According to PET-OMat-S (machine-learned potential), a neutral vacant gallium site (Va_Ga) (next to 1 N) in Ga2Al2NP3 [No. 1] (32-atom host supercell, chemical potentials taken from the elemental phases) has an E_f of 3.05 eV.